Simulation summary

Q: What does ωB97M-V without VV10//ωB97X-D3(BJ) give for gaseous Y(iPr-fmd)3 (name: tris(N,N'-diisopropylformamidinato)yttrium) (remark: not checked against measurements)?
A: The mean static electronic polarizability is 50.8 Å³.

Task: estimate the ωB97M-V without VV10//ωB97X-D3(BJ) result for gaseous Al(OH)(Me-amd)2 (name: bis(N,N'-dimethylacetamidinato)(hydroxo)aluminium) (remark: not checked against measurements).
Answer: mean static electronic polarizability 23.2 Å³

Q: What does ωB97M-V without VV10//ωB97X-D3(BJ) give for gaseous Cr(C2H4)(CO)5 (name: pentacarbonyl(ethylene)chromium) (remark: not checked against measurements)?
A: The mean static electronic polarizability is 19.9 Å³.

Q: What does ωB97M-V without VV10//ωB97X-D3(BJ) give for gaseous CoH(iPr-amd) (name: (N,N'-diisopropylacetamidinato)hydridocobalt) (remark: not checked against measurements)?
A: The mean static electronic polarizability is 21.9 Å³.